Computed values

According to PBEsol on HSE06 geometries, a substitutional aluminum impurity at the hafnium site complexed with a substitutional titanium impurity at the hafnium site (AlHf–TiHf) in baddeleyite-type hafnium(IV) oxide (charge 0, spin 1/2, about C1 symmetry, nucleus: O with 3 Hf at 2.02 to 2.16 Å, 2.97 Å from the atom with the most spin) (remark: a lower, rearranged state exists) has an isotropic ¹⁷O hyperfine coupling a of -1.94 MHz, an axial ¹⁷O hyperfine coupling b (A∥ = a + 2b) of -5.63 MHz, a quadrupole coupling eQVzz/h of ¹⁷O of -0.83 MHz and a net spin on the atom (in its Voronoi cell) of 0.035 electrons.

At the r²SCAN on HSE06 geometries level, a substitutional lanthanum impurity at the zirconium site complexed with a substitutional tantalum impurity at the zirconium site (LaZr–TaZr) in monoclinic zirconium(IV) oxide (charge -1, spin 1/2, about C1 symmetry, nucleus: O with 3 Zr at 2.09 to 2.36 Å, 1 Ta at 2.23 Å and 1 O at 2.39 Å, 2.23 Å from the atom with the most spin) (remark: in a test radical the isotropic part was over 25% off the all-electron value) shows an isotropic ¹⁷O hyperfine coupling a of -2.84 MHz and an axial ¹⁷O hyperfine coupling b (A∥ = a + 2b) of -3.01 MHz.

At the HSE06 hybrid DFT level, Re on Al's site in alpha-Al2O3 (R-3c) (charge +1, spin 3/2, about C3 symmetry, nucleus: O with 3 Al at 1.88 to 2.07 Å and 1 Re at 2.02 Å, 2.02 Å from the atom with the most spin, mean of 3 alike) shows an isotropic ¹⁷O hyperfine coupling a of -1.42 MHz, an axial ¹⁷O hyperfine coupling b (A∥ = a + 2b) of 2.23 MHz, a quadrupole coupling eQVzz/h of ¹⁷O of 2.85 MHz, a field-gradient asymmetry η of 0.65, a net spin on the atom (in its Voronoi cell) of 0.081 electrons and a net p spin on the atom (in its PAW sphere) of 0.031 electrons.

According to DD-PBE0 on HSE06 geometries, C on O's site next to Ti on Hf's site in HfZrO4 (Pc) (polar orthorhombic phase, Hf and Zr in alternate (001) planes, charge -1, spin 1/2, on the O site with 2 Hf and 1 Zr at a mean 2.11 Å, about C1 symmetry, nucleus: O with 1 Hf at 2.07 Å, 2 Zr at 2.08 to 2.19 Å and 1 Ti at 2.42 Å, 2.79 Å from the atom with the most spin) (remark: this charge is never the stable one) has an isotropic ¹⁷O hyperfine coupling a of -20.0 MHz, an axial ¹⁷O hyperfine coupling b (A∥ = a + 2b) of -4.63 MHz, a quadrupole coupling eQVzz/h of ¹⁷O of -1.38 MHz and a net spin on the atom (in its Voronoi cell) of 0.034 electrons.